Calculations on the reaction O-H* + ZrCl4 → O-ZrCl3* + HCl at a full inhibitor layer of butanethiol (bound by BuSH + OH* → C4H9S* + H2O; 3.3 per nm²) on a-HfO₂ with a surface OH coverage of 6.7 per nm² (surface cell area 1.19 nm², p = 10 Pa) with transition-state theory on r2SCAN+rVV10 (remark: not checked against measurements; from a constrained structure, not a true saddle; one patch of a glass that a learned potential made; with estimated vibrations) yield an Arrhenius activation energy of the reaction from the adsorbed state at 250 °C of 0.80 eV, a log10 of the pre-exponential factor for the reaction from the adsorbed state in s⁻¹ at 250 °C of 13.1, a decadic logarithm of the rate coefficient in s⁻¹ for reaction out of the adsorbed state at 250 °C of 5.4 and a log10 γ (γ = reaction probability per collision) at 250 °C of 0.0.